Q: What does HSE06 ΔSCF on r²SCAN+rVV10 geometries give for a surface Zr atom (bonded to 6 O, and to O of the adsorbate; 1.3 Å below the adsorbate-free surface's top heavy atom) beside reacted SOCl2 (split into OS (on O and Zr), HCl (with H from the slab, on Zr) and Cl (on Zr)) on hydroxyl-covered monoclinic ZrO2(-111) with a bridging OH density of 4.5 × 10¹⁴ cm⁻² (surface coverage 0.75 nm⁻²) (remark: its lab check passed, but had no case like this; other products may be lower; less sure for a transition metal in a compound)?
A: The ΔBE(Zr 3d5/2) vs. the substrate peak is 0.37 eV.